DFT (LDA) run on FePdNi6 [P4/mmm] (remark: without LO-TO splitting) finished: highest optical phonon frequency at Γ = 296 cm⁻¹